Calculated properties

crystal  symmetry  case  theory  remark  shortest distance from Cu to the nearest Cu [Å]  shortest distance from Cu to the nearest Al [Å]  shortest distance from Al to the nearest Al [Å]
Al2 Cu1  I4/mcm, #140  random vacancies on the Cu sublattice, 11.9 per 100 lattice sites, or 36% of the Cu sites  GGA-PBEsol  a cell changed shape, which a film might not allow  2.42  2.40  2.66